First-principles data

* HoNiSn [P-62m]: r2SCAN average interband ε₂ between 800 and 2500 nm 25
* Ca4Ga2Ge5 [P2/m]: r2SCAN E_form -0.6 eV atom⁻¹